DFT results

crystal	symmetry	case	theory	remark	result
SrCa2F6	P-3m1	(0001)-plane biaxial strain: -2.4%	HSE06@PBE	-	computed smallest direct gap 9.617 eV
HfGeO4	I-4m2	-	PBEsol	without LO-TO splitting	highest zone-center phonon frequency 740 cm-1
GeSi3C3Sn	P3m1	uniaxial [1-100] strain of +1%	PBEsol	-	lattice constant a 3.376 Å; lattice constant c 11.41 Å; density 4.620 g/cm³; mean distance to the nearest neighbour 1.962 Å; shortest distance from Ge to its first shell of neighbours 2.277 Å; longest distance from Ge to its first shell of neighbours 2.284 Å
LuOs2Si2	I4/mmm	(100)-plane biaxial strain: -1.5%	r2SCAN	-	volume 16.1 Å³/atom
KSnH3	Pm-3m	-	PBEsol	-	volume 15.8 Å³/atom
Au2Ag3In3	Pmm2	-	PBEsol	-	density of states within about 0.2 eV of the Fermi level 0.263 states/eV per atom
CdHg2Zn2Te5	Imm2	uniaxial [100] strain of +2.25%	PBEsol	-	volume 31.9 Å³/atom
HfWCSi	R3m	(0001)-plane biaxial strain: +0.8%	r2SCAN+rVV10	-	density of states within about 0.2 eV of the Fermi level 0.210 states/eV per atom; mean Fermi velocity 3.568 10⁵ m/s